HISS run on orthorhombic Hf3InP [Cmcm] finished: average DOS within approximately ±0.2 eV of the Fermi level = 0.485 states/eV per atom
SCAN+rVV10 run on trigonal Al4CuNi [P3m1] finished: average DOS within approximately ±0.2 eV of the Fermi level = 0.319 states/eV per atom